{"formula": "B-Ta2O5", "case": "ruthenium interstitial defect", "xc": "DD-RSH-CAM", "remark": "a lower state may be missing; this method missed its lab check on levels", "zero phonon line (hole capture at charge +2) [eV]": 2.96, "relaxation energy (hole capture at charge +2) [eV]": 1.08, "mean phonon energy (hole capture at charge +2) [meV]": 65, "lower bound on the Huang Rhys factor (hole capture at charge +2)": 16.7, "classical barrier to nonradiative capture (hole capture at charge +2) [eV]": 0.82, "emission peak if radiative (hole capture at charge +2) [eV]": 1.89}
{"formula": "solid Ga2(dmap)2(Me)4", "case": "ordered P21/c representation of a disordered molecular crystal, 4-formula-unit primitive cell, hypothetically packed as in the analogous In compound", "xc": "rev-vdW-DF2", "shortest intermolecular Ga-C contact [Å]": 4.28}
{"formula": "cyclo[CH2CH2CHCHCH] surface species on iridium (111)", "xc": "rev-vdW-DF2", "remark": "this method missed its lab check", "formation energy (against CH4(g) and H2(g)) [eV]": 3.53}
{"formula": "Al3Ni", "sg": "Pnma, no. 62", "case": "migration of a lattice Ni atom into a neighboring V_Ni site, migration path of 4.07 Å, initial-to-final site vector (0.26, 0.5, 0.11) in crystal coordinates", "xc": "RPBE + a wind-force scattering model", "remark": "the same calculation in r2SCAN missed its lab check; its sign is often wrong in transition metals; the jump passes through an intermediate minimum", "electron-wind coefficient K, the wind's effective charge times the resistivity (negative if pushed along the electron flow) (current along the jump) [μΩ cm]": -288}